DFT results

Formula; Symmetry; System; Functional; Remark; Result
Hg3Mo8Se16; R3m, No. 160; -; r2SCAN+rVV10; -; bulk modulus B 42 GPa
Y4GaS3; Pm-3m, No. 221; -; DFT (r2SCAN); -; heat of formation -1.93 eV atom⁻¹
ZnGa4; R-3m, No. 166; -; r2SCAN+rVV10; -; "mass density 6.79 g/cc; cohesive energy Ec 2.64 eV atom⁻¹; density of states at the Fermi level 0.326 per eV per atom"
InSiTe3; R-3, No. 148; temperature: 600, bands: hse06, carriers: electrons, doping: 19; perturbation theory (r2SCAN); -; AMSET input high-frequency relative permittivity 10.8
Nb2VO4; Pnnm, No. 58; -; r2SCAN+U; -; minimum optical phonon frequency at q = 0 87 cm-1
MgSb2; I4122; (110) surface; r2SCAN+rVV10; -; E_vac − E_VBM 4.56 eV
TmBiO3; R3c, No. 161; -; hybrid DFT (HSE06); 4f levels left out; "calculated Eg (direct) 4.65 eV; calculated band-gap energy (incl. SOC) 4.16 eV"
Se3S; P3_121, No. 152; temperature: 300; r2SCAN+rVV10; -; r2SCAN BTE lattice thermal conductivity along c at room temperature 3.06 W/mK
La2AsCl2; R-3m, No. 166; -; DFT-LDA; -; heat of formation -2.09 eV atom⁻¹
Sc3ZrN4; I4/mmm, No. 139; -; phonons alone in r2SCAN, at 300 K; -; "electron mean free path λ at room temperature (r2SCAN, with any SOC correction) 16.0 nm; intrinsic (phonon-limited) resistivity ρe-ph at room temperature (r²SCAN plus SOC correction, if any) 11.01 uOhm cm"
ZnSn2Cl6; P-1, No. 2; -; DFT (r2SCAN); -; heat of formation -1.22 eV atom⁻¹
Bi3SbS6; R-3m, No. 166; -; hybrid DFT (HSE06); -; calculated E_gap 0.98 eV